Computed values

Crystal, Symmetry, Case, Theory, Remark, Surface energy [J m-2]
TlAuGeTe3 (110) surface, Cmcm, -, r²SCAN, -, 0.18
Sr5Al2Sb6, Pbam, (110) surface, r2SCAN+rVV10, -, 0.68
Hf2IrAl3 (01-12) surface, R-3m, -, r²SCAN, -, 2.14
Y4Sb3O12(AsO4), C2, (010)-oriented surface, r²SCAN, -, 1.03
CaOs3PtSb12 (02-21) surface, R-3, -, r²SCAN, may be polar, 0.96
HfSF (410) surface, P2_13, -, r²SCAN, -, 0.11
HoScHg, Pnma, (101) surface, r²SCAN, -, 1.26
Sc2Zr2O (100) surface, Fd-3m, -, r2SCAN+rVV10, -, 1.15
AgGe2P3 (001) surface, Cmc2_1, -, r2SCAN+rVV10, may be polar, 0.96
MnFe6Co2 (10-1) surface, C2/m, -, r²SCAN, -, 2.56
TiGeO4 (010) surface, P2/c, -, r²SCAN, -, 1.11
V3SiC (130) surface, Cmcm, -, r²SCAN, -, 2.00